DFT results

- trigonal MgBePH [P3m1]: DFT (PBEsol) formation energy -0.35 eV per atom
- orthorhombic GaAl2B2P5 [Imm2]: DFT (PBEsol) formation energy -0.28 eV per atom
- orthorhombic ScNi4Al [Cmmm]: r²SCAN+rVV10 (remark: doubtful: it includes the strain energy of another functional's geometry) formation energy -0.48 eV per atom
- monoclinic MoTa2VC2 [Pm]: PET-OMAD-S (machine-learned potential) formation energy -0.51 eV per atom
- rhombohedral Pb3ZnS2Se2 [R3m]: r²SCAN+SOC formation energy -0.54 eV per atom
- rhombohedral Ge4MgSSe4 [R3m]: rVV10 (remark: doubtful: it includes the strain energy of another functional's geometry) formation energy -0.46 eV per atom
- Cs3RbTe2 [P-4m2]: r²SCAN+D3(BJ) formation energy -1.23 eV per atom
- orthorhombic LaCuGa2Al [Imm2]: SevenNet-l3i5 (machine-learned potential) formation energy -0.56 eV per atom
- Mg6IrRh2 [P-3m1]: hybrid DFT (HSE06) formation energy -0.42 eV per atom
- rhombohedral SrTiBr6 [R-3m]: WC formation energy -1.64 eV per atom
- rhombohedral TiNb3C3 [R3m]: MS0 formation energy -0.55 eV per atom
- tetragonal Cs2GeCl5Br [I4mm]: PET-OMat-S+D3(BJ) (machine-learned potential) formation energy -1.68 eV per atom